[r²SCAN] rhombohedral ScNaSiO₄ in R-3, no. 148: total magnetic moment per atom = 0.00 μ_B/atom
[r²SCAN] cubic NaSbO₃ in Im-3, no. 204: total magnetic moment per atom = 0.00 μ_B/atom
[r²SCAN+U] CsTlV2F6 in P-6m2: total magnetic moment per atom = 0.00 μ_B/atom
[GGA-PBE] hexagonal RuHfSi in P-62m, no. 189: total magnetic moment per atom = 0.00 μ_B/atom
[r²SCAN+D4] BiSbS2Cl2 in Pmc21: total magnetic moment per atom = 0.00 μ_B/atom
[r²SCAN+rVV10] orthorhombic VCu₂FrS₄ in Ama2, no. 40: total magnetic moment per atom = 0.00 μ_B/atom
[GGA-PBE] K2NaTlAs2 in Ibam: total magnetic moment per atom = 0.00 μ_B/atom
[HSE] orthorhombic KH₂AsO₂ in Imm2, no. 44: total magnetic moment per atom = 0.00 μ_B/atom
[r²SCAN] trigonal Zr₄AsP₃ in P-3m1, no. 164: total magnetic moment per atom = 0.00 μ_B/atom
[r²SCAN+rVV10] monoclinic TiZrSe₄ in P2/m, no. 10: total magnetic moment per atom = 0.00 μ_B/atom
[r²SCAN] rhombohedral Zn₃Au₆Sr₂ in R-3c, no. 167: total magnetic moment per atom = 0.00 μ_B/atom
[GGA-PBE] tetragonal AlTa₄Ge in P4/mcc, no. 124: total magnetic moment per atom = 0.00 μ_B/atom